Calculated properties

- ordered NiSe0.5S0.5 (P-6m2, no. 187), under +5.4% shear between [1-100] and [0001]: GGA-PBE (remark: doubtful: the average over energy may be far from the value at the Fermi level itself, and can even change the other way) D(E) averaged from about 0.2 eV below to about 0.2 eV above EF 0.656 states/eV per atom